Computed values

Compound	Space group	Case	Theory	Remark	Np↑ − Np↓ in the atom's PAW sphere [electrons]
baddeleyite (ZrO2)	-	C(O)-Ca(Zr), charge -1, spin 1/2, on the O site with 3 Zr at a mean 2.09 Å, about C1 symmetry, nucleus: O with 3 Zr at 2.06 to 2.10 Å, 2.77 Å from the atom with the most spin	HSE06	-	0.021
2H-AlN	-	Ga(Al)-Va(Al), charge 0, spin 3/2, about Cs symmetry, nucleus: N with 3 Al at 1.86 Å, 3.37 Å from the atom with the most spin	HSE06	-	0.377
h-BN	-	Si(B)-Va(B), at the measured lattice, charge -3, spin 1/2, about C1 symmetry, nucleus: N with 3 B at 1.44 to 1.47 Å, 3.27 Å from the atom with the most spin	HSE06	-	0.014
hafnon (HfSiO4)	-	N(O)-Ti(Hf), charge 0, spin 1/2, about Cs symmetry, nucleus: O with 1 Si at 1.62 Å, 1 Hf at 2.09 Å and 1 Ti at 2.26 Å, 2.75 Å from the atom with the most spin, mean of 2 alike	HSE06	-	0.010
bixbyite Y2O3	-	Ge(Y)-Ge(Y), charge -1, spin 1/2, on the Y site with 6 O at a mean 2.28 Å and the Y site with 6 O at a mean 2.28 Å, about C1 symmetry, nucleus: O with 1 Ge at 1.78 Å and 2 Y at 2.22 to 2.50 Å, 1.78 Å from the atom with the most spin	HSE06	this charge is never the stable one	0.087
tetragonal SrTiO3	I4/mcm	Ir(Ti), charge +2, spin 3/2, about C1 symmetry, nucleus: O with 1 Ir at 1.89 Å, 1 Ti at 2.13 Å and 2 Sr at 2.72 to 2.76 Å, 1.89 Å from the atom with the most spin	HSE06	some of the distortion may be the host's own	0.182
hexagonal La2O3	P-3m1	Ge on La's site next to Ge on La's site, charge -1, spin 1/2, about C1 symmetry, nucleus: O with 1 Ge at 1.82 Å and 3 La at 2.51 to 2.74 Å, 1.82 Å from the atom with the most spin	HSE06	this charge is never the stable one	0.088
bixbyite In2O3	-	Mg(In)-F(i), charge -1, spin 1/2, on the In site with 6 O at a mean 2.18 Å, about C1 symmetry, nucleus: O with 1 Mg at 2.01 Å and 2 In at 2.18 to 2.26 Å, with the most spin	HSE06	a lower, rearranged state exists	0.707
monoclinic HfO2	-	Al(Hf)-Ta(Hf), charge -1, spin 1/2, about C1 symmetry, nucleus: O with 1 Ta at 2.02 Å and 2 Hf at 2.09 to 2.12 Å, 2.02 Å from the atom with the most spin	HSE06	-	0.001
wurtzite GaN	-	Cd(Ga)-Ga(i), charge +1, spin 1/2, about Cs symmetry, nucleus: N with 4 Ga at 1.94 to 1.97 Å, 2.79 Å from the atom with the most spin	HSE06	this charge is never the stable one	0.038
cubic MgO	Fm-3m	N(O)-Na(Mg), charge +3, spin 1/2, about C1 symmetry, nucleus: O with 1 N at 1.36 Å, 3 Mg at 2.12 to 2.34 Å and 1 Na at 2.21 Å, 1.36 Å from the atom with the most spin	HSE06	-	0.129
low quartz (SiO2)	-	Ga(Si)-Na(i), charge +1, spin 1/2, about C1 symmetry, nucleus: O with 1 Si at 1.60 Å and 1 Ga at 1.78 Å, 2.73 Å from the atom with the most spin	HSE06	HSE06, which gave the structure, may spread the hole too far	0.074
HfZrO4	Pc	C on O's site next to Ta on Hf's site, polar orthorhombic phase, Hf and Zr in alternate (001) planes, charge 0, spin 1/2, on the O site with 2 Hf and 1 Zr at a mean 2.11 Å, about C1 symmetry, nucleus: O with 1 Hf at 2.05 Å, 1 Ta at 2.11 Å and 1 Zr at 2.19 Å, 2.69 Å from the atom with the most spin	HSE06	this charge is never the stable one	0.031
monoclinic Ga2O3	-	S(O)-Zn(Ga), charge 0, spin 1/2, on the Ga site with 4 O at a mean 1.84 Å and the O site with 3 Ga at a mean 1.91 Å, about Cs symmetry, nucleus: O with 4 Ga at 1.88 to 2.10 Å, 2.96 Å from the atom with the most spin, mean of 2 alike	HSE06	this charge is never the stable one	0.015
ZrSiO4	I41/amd	La on Zr's site next to interstitial H, charge +1, spin 1/2, about C1 symmetry, nucleus: O with 1 Si at 1.68 Å, 1 Zr at 2.22 Å and 1 La at 2.58 Å, with the most spin	HSE06	this charge is never the stable one	0.426
alpha-Al2O3	R-3c	Ca(Al)-F(O), charge +1, spin 1/2, about C1 symmetry, nucleus: O with 4 Al at 1.87 to 2.17 Å and 1 O at 2.12 Å, with the most spin	HSE06	-	0.418
Si2N2O	Cmc21	N on O's site next to N on O's site, charge -1, spin 1/2, about Cs symmetry, nucleus: N with 3 Si at 1.72 to 1.73 Å, 2.65 Å from the atom with the most spin, mean of 2 alike	HSE06	this charge is never the stable one	0.035